With r2SCAN meta-GGA, we obtain for the (051) surface plane of orthorhombic Be2GaGeSiN5 in C222 a surface energy of 2.56 J/m². With r²SCAN+rVV10, we obtain for the (001) surface plane of orthorhombic Lu2CdSe4 (lutetium cadmium selenide) in Pnma (remark: perhaps lowered by a distortion) a surface energy of 0.77 J/m². Calculations on the (010) surface plane of orthorhombic BiAsO3 in P2_12_12_1 with r2SCAN meta-GGA yield a surface energy of 0.36 J/m². With r2SCAN meta-GGA, we obtain for the (111) surface plane of tetragonal Cu2RhSiS4 in I-42m a surface energy of 0.35 J/m². Calculations on the (01-12) surface plane of rhombohedral Sr3IrO6 (strontium iridium oxide) in R-3c with r2SCAN meta-GGA (remark: may be polar) yield a surface energy of 1.12 J/m². Calculations on the (102) surface plane of tetragonal divanadium pentoxide (V2O5) in P4/n with r2SCAN meta-GGA yield a surface energy of 0.22 J/m². Calculations on the (11-1) surface plane of monoclinic CuNi2(PO4)2 in P2_1/c with r²SCAN+U+rVV10 yield a surface energy of 1.11 J/m². Calculations on the (001) surface plane of monoclinic Ir2As2TeSe in P2_1 with r²SCAN+rVV10 yield a surface energy of 1.42 J/m².